Computed values

tetragonal NdCoSi in I4₁md, No. 109 | r2SCAN+rVV10 | D_calc 6.59 g/cc | energy relative to competing phases 144 meV atom⁻¹ | Fermi-level density of states 0.45 per eV per atom
orthorhombic Sc₂HfO₅ in Cmcm, No. 63 | DFT-r2SCAN | E_f -3.84 eV per atom
monoclinic AlRhTe₄ in P2/m, No. 10 | r2SCAN+D4 | shear modulus μ 25 GPa | Young's modulus E 66 GPa
orthorhombic LuAcS₃ in Pnma, No. 62 | r2SCAN+rVV10 | magnetization M 0.00 μB per atom
trigonal Sc₂MgC in P3m1, No. 156 | DFT-PBEsol | D_calc 2.78 g/cc | energy relative to competing phases 60 meV atom⁻¹ | Fermi-level density of states 0.69 per eV per atom
monoclinic Mg₁₆TcSb₇N₂₄ in Pm, No. 6, (10-1) surface | DFT-r2SCAN | surface energy 1.33 J/m²
monoclinic CsNaIn₂F₆ in Pc, No. 7 | DFT-r2SCAN | shear modulus μ 16 GPa | Young's modulus E 43 GPa
W3NiB3 in Cmcm, (130) surface, no spin | DFT-r2SCAN | work function φ 4.97 eV
anatase titanium dioxide, (101) surface | the study of adsorption in HSE06+D4 (starting from r2SCAN's structures) | energy of adsorption of H₂O from the D4-corrected HSE06 hybrid functional -0.82 eV | energy of adsorption of NH₃ from the D4-corrected HSE06 hybrid functional -1.08 eV | E_ads(H₂O) − E_ads(NH₃) (HSE06+D4) 0.26 eV
orthorhombic PdPtSi₂ in Pmn2₁, No. 31 | DFT-r2SCAN | average volume per atom 14.9 Å³/atom
triclinic Bi₆MgO₄(PO₄)₄ in P-1, No. 2 | DFT-HSE06 | magnetization M 0.00 μB per atom
Rb2Cu2TeS in Pmmn, Ni on Cu's site | the study of a defect (r2SCAN, against HSE06's band edges) | E_f(defect) at EF = (EV + EC)/2 for the most favorable chemical potentials 0.75 eV